DFT results

formula; symmetry; system; theory; remark; result
Sr1 Te4 Y2; P2/m; -; DFT-HSE06; -; mean interatomic distance between yttrium and its 6 nearest neighbouring atoms 3.088 Å
Tl2CdZnF6; P4/mmm; -1.2% biaxial strain in the (001) plane; SevenNet-0 (machine-learned potential); -; "elastic strain energy 1.640 meV atom⁻¹; average in-plane stress (σxx + σyy)/2 (tensile > 0) -1.355 GPa"
As2 Ca1 O8 Pt1; C2/m; +1% biaxial strain in the (001) plane; vdW-DF3-opt1; -; atomic volume 13.0 Å^3/atom
B2 Ga1 Sb3; P3m1; -; HSE12; -; atomic volume 21.1 Å^3/atom
B1 Hf1 Na1 O4; I-4; on the lattice of NaBTiO4; DFT-HSE06; -; calculated electronic band gap 6.20 eV
ordered Mg0.125Cd0.875S; P3m1; -; DFT-r2SCAN; -; atomic volume 25.0 Å^3/atom
ε-Cu3Sn; Pmmn; -0.8% biaxial strain in the (001) plane; DFT-PBEsol; -; minimum optical phonon frequency ω_min at the Γ point (imaginary modes negative) 88.03 1/cm
Al2 In2 N3 Sb1; Pm; -; PET-OMat-S (machine-learned potential); -; elastic Debye temperature θD 346.0 K
As1 Ga6 N4 P1; P3m1; -; PET-OMAD-S (machine-learned potential); without LO-TO splitting; highest optical phonon frequency at Γ 652 1/cm
Nb1 Pt1 Ru2; C2/m; -; HSE03; -; near-Fermi-level density of states (DOS, window half-width ≈ 0.4 eV) 0.517 states/eV per atom
SrSnO3 (strontium tin oxide); Cmcm; +1.6% uniaxial strain along [100]; CHGNet 0.3.0+D3(BJ) (machine-learned potential); -; "elastic strain energy 2.096 meV atom⁻¹; uniaxial stress (+ tensile, − compressive) 3.208 GPa"
Co2 Fe8 Ge1 Sn1; I4/mmm; -; DFT (LDA); -; net spin moment 1.70 μ_B/atom
Ga1 Li1 Se4 Zn2; I-42m; -; SCAN; -; calculated electronic band gap 2.14 eV
Al1 Mg1 Y2; P4/mmm; -; PET-OMAD-S (machine-learned potential); -; minimum optical phonon frequency ω_min at the Γ point (imaginary modes negative) 108.6 1/cm
Bi1 Mg4 N6 Nb1; Cm; -; DFT-HSE06; -; calculated electronic band gap 2.56 eV
As1 Ca2 Cl1 Mg2 S2; Imm2; on the lattice of Ca2Mg2AsSe2Cl; DFT-PBEsol; -; "minimum optical phonon frequency ω_min at the Γ point (imaginary modes negative) -104.9 1/cm; ε∞ (isotropic average) 6.079; mean long-wavelength refractive index 2.466"
In2Si2O7; C2/m; -2.4% uniaxial strain along [010], other dimensions held; rev-vdW-DF2; -; calculated minimum direct band gap 3.162 eV
AuNO2F6; P2/m; at 1.5 GPa; r2SCAN+D3(BJ); -; calculated minimum direct band gap 2.501 eV
Cd2 P4 Si1 Sn1; I-4; -1.2% biaxial strain in the (110) plane; mBEEF; -; "elastic strain energy 3.309 meV atom⁻¹; average in-plane stress (σxx + σyy)/2 (tensile > 0) -1.718 GPa"
Al1 In2 N4 Sc1; Pmm2; -; DFT-HSE06; without LO-TO splitting; highest optical phonon frequency at Γ 667 1/cm
Cs2 Li1 Na1 Se2; P-4m2; -; DFT-r2SCAN; -; atomic volume 31.7 Å^3/atom
Al5P4Sb; I-4; -; PET-OMAD-S (machine-learned potential); -; formation enthalpy -0.46 eV/atom
Ca2 S1 Se2 Zn1; Cmc21; -; MACE-MPA-0 (machine-learned potential); without LO-TO splitting; highest optical phonon frequency at Γ 296 1/cm
YInGa2N4; I-4; -1.2% biaxial strain in the (001) plane; DD-RSH-CAM; -; calculated electronic band gap 2.81 eV
As2 Ga4 In1 Sb3; R3m; -; DFT-PBEsol; -; elastic Debye temperature θD 259.8 K
CaCdAsH; P63mc; +0.5% uniaxial strain along [11-20]; GAM; without LO-TO splitting; highest optical phonon frequency at Γ 1201 1/cm
ordered Mg0.5Hg0.5Se; P-4m2; +2.4% biaxial strain in the (001) plane; DFT-HSE06; -; minimum optical phonon frequency ω_min at the Γ point (imaginary modes negative) 46.64 1/cm
CsPH2; Imm2; -; DFT-PBEsol; -; formation enthalpy -0.30 eV/atom
Ca1 In2 Te4; Cccm; -; AM05; -; harmonic mean of the directional hole effective masses 0.437 m0
Ca2 F2 S1; I4/mmm; -; DFT-PBEsol; -; εs 17.3
Cu6 Nb1 Ti2; P6/mmm; -; DFT-HSE06; -; calculated electronic band gap 0.00 eV
Al4 Ir6 Ta1 V1; I4/mmm; +2.4% uniaxial strain along [001]; DFT-HSE06; -; "near-Fermi-level density of states (DOS, window half-width ≈ 0.4 eV) 0.253 states/eV per atom; elastic strain energy 7.658 meV atom⁻¹; uniaxial stress (+ tensile, − compressive) 7.619 GPa"